* CeAuSn (P63/mmc, hexagonal): DFT-r2SCAN computed band gap Eg 0.00 eV
* Gd3Cu3Sb4 (I-43d, cubic): DFT-r2SCAN K0 80 GPa
* Pd3PtIn2 (Cmmm, orthorhombic): DFT-r2SCAN elastic constant C44 30.3 GPa, elastic constant C55 76.7 GPa, elastic constant C66 70.1 GPa
* Li2Ca2Si2O7 (P6122, hexagonal): r2SCAN shifted to the HSE06 gap n(E ⊥ c) at 589 nm 1.64, index of refraction for c-polarized light (589 nm) 1.66
* K3NaRu2O8 (C2/c, monoclinic): DFT-HSE06 largest absolute integrated magnetization in any Ru atomic sphere 0.82 μB, largest absolute integrated magnetization in any O atomic sphere 0.20 μB
* YNi3Cu2 (P6/mmm, hexagonal): DFT-r2SCAN D(EF) 0.65 per eV per atom
* C14H18N3OP (Cmc21, orthorhombic): r2SCAN+rVV10 E_form -0.17 eV per atom
* Ag2InAsTe4 (I-4): r2SCAN+rVV10 (remark: elastically unstable) elastic constant C16 -0.9 GPa
* C20H18Fe3N4O18 (P-1, triclinic): DFT-HSE06 computed band gap Eg 1.77 eV
* YCuP2 (Fmm2, orthorhombic): DFT-r2SCAN lightness (L*) 71, a* coordinate in CIELAB color space -1, CIELAB yellow-blue coordinate b* -3, chroma C* 3
* rhombohedral BaTiO3: r2SCAN shifted to the HSE06 gap photon energy at which the direct absorption coefficient reaches 1 μm⁻¹ 4.33 eV, computed offset of the absorption onset above the band gap 0.37 eV, photon energy at which the direct absorption coefficient reaches 10 μm⁻¹ 4.52 eV, optical absorption coefficient for vertical transitions at a wavelength of 589 nm 0.00 per μm, ideal solar cell efficiency η (thickness L = 0.5 μm, direct absorption) 0.0 %
* SrMgPt2Al2 (P-3m1): DFT-r2SCAN PDOS(EF) of strontium 4d orbitals per eV per atom of Sr 0.40, PDOS(EF) of platinum 5d orbitals per eV per atom of Pt 0.24, PDOS(EF) of aluminum 3p orbitals per eV per atom of Al 0.65